{"formula": "Pd2As", "sg": "Cmc21", "case": "under biaxial strain of -3.6% in the (001) plane, other dimensions fixed", "xc": "AM05", "density of states within about 0.4 eV of the Fermi level [states/eV per atom]": 0.344}
{"formula": "lanthanum diantimonide (LaSb2)", "sg": "P4/nmm", "xc": "HSEsol", "density of states within about 0.4 eV of the Fermi level [states/eV per atom]": 0.553}
{"formula": "Co8InGeAl6", "sg": "Fmmm", "xc": "DFT (PBEsol)", "density of states within about 0.4 eV of the Fermi level [states/eV per atom]": 0.578, "spin polarisation near the Fermi level [%]": 13.53, "largest spin moment on one atom [μB]": 0.312}
{"formula": "SnV2S6", "sg": "C2/m", "case": "nonmagnetic calculation", "xc": "DFT-LDA", "remark": "doubtful: the result may owe much to the strain of another method's geometry", "density of states within about 0.4 eV of the Fermi level [states/eV per atom]": 0.588}
{"formula": "Ce2NOCl", "sg": "P3m1", "case": "P3m1 ordering, 100% unlike pairs", "xc": "DFT (PBEsol)", "density of states within about 0.4 eV of the Fermi level [states/eV per atom]": 2.411, "spin polarisation near the Fermi level [%]": 72.73, "largest spin moment on one atom [μB]": 0.787}
{"formula": "TaTi2Si3C6", "sg": "P3m1", "xc": "DFT (r2SCAN)", "density of states within about 0.4 eV of the Fermi level [states/eV per atom]": 0.239}
{"formula": "4Hb-TaSe2", "sg": "P63/mmc", "case": "+1.2% biaxial strain in the (10-10) plane", "xc": "rev-vdW-DF2", "density of states within about 0.4 eV of the Fermi level [states/eV per atom]": 0.560, "energy relative to the unstrained cell [meV/atom]": 1.713, "mean in-plane stress, positive in tension [GPa]": 1.096}
{"formula": "W4NiGaS8", "sg": "F-43m", "xc": "optB86b-vdW", "density of states within about 0.4 eV of the Fermi level [states/eV per atom]": 0.443}
{"formula": "Ge3Sb2Se3Te3", "sg": "R3m", "xc": "rev-vdW-DF2", "density of states within about 0.4 eV of the Fermi level [states/eV per atom]": 0.222}
{"formula": "MgNi2Te3", "sg": "P6322", "case": "-0.8% (0001) biaxial strain", "xc": "HISS", "density of states within about 0.4 eV of the Fermi level [states/eV per atom]": 0.389, "energy relative to the unstrained cell [meV/atom]": 0.979, "mean in-plane stress, positive in tension [GPa]": -0.927}
{"formula": "molybdenum monoarsenide (MoAs)", "sg": "P63/mmc", "xc": "BEEF-vdW", "density of states within about 0.4 eV of the Fermi level [states/eV per atom]": 0.536}
{"formula": "HfTi2PdNi3P4", "sg": "Pm", "xc": "rev-vdW-DF2", "density of states within about 0.4 eV of the Fermi level [states/eV per atom]": 0.381}
{"formula": "VPt3Se6Te2", "sg": "P3m1", "case": "under uniaxial strain of -1% in the [11-20] direction", "xc": "r2SCAN+D3(BJ)", "remark": "doubtful: the cells may differ in a second way, such as a distortion that only some of them made, so their differences needn't come from the stated change", "density of states within about 0.4 eV of the Fermi level [states/eV per atom]": 0.338}
{"formula": "WTiSi2C4", "sg": "P3m1", "case": "P3m1 order with 30% unlike pairs", "xc": "hybrid DFT (HSE06)", "remark": "doubtful: the average over energy may be far from the value at the Fermi level itself, and can even change the other way", "density of states within about 0.4 eV of the Fermi level [states/eV per atom]": 0.232}
{"formula": "Sc3Ti3Rh4In6", "sg": "Amm2", "xc": "DFT (r2SCAN)", "density of states within about 0.4 eV of the Fermi level [states/eV per atom]": 0.583}
{"formula": "PbSi7C3Ge5", "sg": "R3m", "xc": "GFN1-xTB (tight binding)", "density of states within about 0.4 eV of the Fermi level [states/eV per atom]": 0.102}